A (001)-oriented surface of MgV4S8 [F-43m] (14.6 Å film) was studied in LDA, where its net magnetic moment μ equals 0.21 μ_B/atom.

A phosphorus-for-oxygen substitution in Ba3SnO [Imma] (12.5% P) was studied in r²SCAN, where its calculated electronic gap between occupied and empty levels equals 0.000 eV.

A tellurium-for-bromine substitution in BeCu2Br4 [I-42m] (1 in 20) was studied in r2SCAN+rVV10 (remark: doubtful: it includes the strain energy of another functional's geometry), where its ΔE_sub equals 1.96 eV.

Within vdW-DF2, Rh2ZnIn2 [P4/mbm] is found to have a calculated band gap of 0.00 eV.

A (001)-oriented surface of Au6In3Sb2 [P21/c] (4.9 Å film) was studied in PBEsol (remark: doubtful: the cells may differ in a second way, such as a distortion that only some of them made, so their differences needn't come from the stated change), where its mean density of states in a window of roughly ±0.2 eV centred on EF equals 0.294 states/eV per atom.

Within PBEsol, a silicon-for-boron substitution in AlB3N4 [P-43m] (1 in 12) is found to have a ΔE_sub of 2.37 eV.

Within HSE06, a (001)-oriented surface of Ba2AgO4 [I4/mmm] (6.4 Å film) (remark: doubtful: it includes the strain energy of another functional's geometry) is found to have a surface formation energy of 0.44 J/m2.

Sc2IrPt3 [R-3m] was studied in PET-OMat-S (machine-learned potential), where its bulk elastic modulus equals 185 GPa.

Fe substituting for Ir in half-Heusler ZrIrAs [F-43m] (1 in 8) was studied in PBEsol+U, where its M_tot per cell equals 1.073 Bohr magnetons and its highest spin moment of any atom equals 2.050 Bohr magnetons.

The (100) surface of Pd2AuAg2In2 [C2/m] (9.1 Å film) was studied in HSE06 (remark: doubtful: the cells may differ in a second way, such as a distortion that only some of them made, so their differences needn't come from the stated change), where its vacuum work function equals 4.01 eV.

Mn2GeI6 [P-31m] was studied in HSEsol (remark: not the ground state), where its net magnetic moment μ equals 1.11 μ_B/atom.

Within r2SCAN+D3(BJ)-ATM, neutral antisite aluminum on the copper sublattice in V2CuAl [P4/mmm] (32-atom cell, from the pure elements) is found to have a ΔEf of -0.54 eV.